compound  symmetry  case  functional  mass per unit volume [g cm⁻³]  E_coh [eV atom⁻¹]  density of states at the Fermi level [per eV per atom]
Sc4Mn2CH  Fd-3m  no spin  DFT-r2SCAN  4.30  3.92  1.14